{"formula": "Ca and Ge co-doped wurtzite GaN (4.17% and 4.17% of cation sites, respectively)", "case": "stress-free, one quasi-random Ga44Ca2Ge2N48 cell", "xc": "HSE06", "remark": "the same calculation in r2SCAN+rVV10 missed its lab check", "ε∞ (E ⊥ c)": 5.12, "extraordinary component of the high-frequency dielectric tensor, E ∥ c": 5.24}
{"formula": "Ca and Zr co-doped wurtzite GaN (16.7% and 16.7% of cation sites, respectively)", "case": "(0001) film at +2% biaxial strain, one quasi-random Ga32Ca8Zr8N48 cell", "xc": "LDA", "remark": "the same calculation in r2SCAN+rVV10 missed its lab check", "ε∞ (E ⊥ c)": 6.54, "extraordinary component of the high-frequency dielectric tensor, E ∥ c": 6.61}
{"formula": "Ca and Nb co-doped wurtzite GaN (8.33% and 4.17% of cation sites, respectively)", "case": "stress-free, one quasi-random Ga42Ca4Nb2N48 cell", "xc": "r2SCAN", "remark": "the same calculation in r2SCAN+rVV10 missed its lab check", "ε∞ (E ⊥ c)": 5.64, "extraordinary component of the high-frequency dielectric tensor, E ∥ c": 5.81}